Formula; Method; Remark; Segregation energy from its most stable site in bulk Al (negative if bound) [eV]
Si transport along the Σ7 symmetric tilt grain boundary of fcc Al (boundary plane (321), tilt axis [-111]); r²SCAN; this method missed its lab check; -0.37